Simulation summary

With HSE06 + Boltzmann transport with a constant mean free path, we obtain for ZrPdSi (space group Pnma) (r2SCAN structure, axes b < a < c) (remark: not checked against measurements; its Fermi surface is small, so slight doping could change this greatly) a [ρ(B) − ρ(0)]/ρ(0) (orbital, B ⊥ J, mean of three axes, Bλ = 100 T nm) of 5.4 %, a [ρ(B) − ρ(0)]/ρ(0) (orbital, B ⊥ J, mean of three axes, Bλ = 1000 T nm) of 170 %, an orbital LMR at B × MFP = 100 T nm (mean of three axes) of 1.0 % and an orbital LMR at B × MFP = 1000 T nm (mean of three axes) of 14 %. Calculations on the gas-phase dissociative ionization e⁻ + SBr2 → SBr + Br⁺ + 2 e⁻ with r2SCAN-D4//ωB97X-D3(BJ) (remark: not checked against measurements) yield a thermodynamic threshold (T = 0 K) of 13.91 eV.